DFT results

Calculations on an O vacancy holding one H (charge 0; as H on metal; the missing O was bonded to 2 In, 1 Ga and 1 Zn; nearest metals Ga at 1.8 Å, Zn at 1.8 Å, In at 2.3 Å, In at 3.5 Å and In at 3.6 Å) in amorphous InGaZnO4 (cooled at 270 K/ps) with HSE06 on r2SCAN geometries (remark: not checked against measurements; a learned potential made the glass; this form is never the stable one in HSE06) yield an In, Ga and H hyperfine-induced ESR width (SD of the full spectrum about its centre) of 503.4 mT, a standard deviation σ of the entire In, Ga and H hyperfine pattern in ESR after removing the nucleus with the largest contribution of 31.5 mT and a PR_spin (fraction of cell, ≈170 atoms) of 0.030.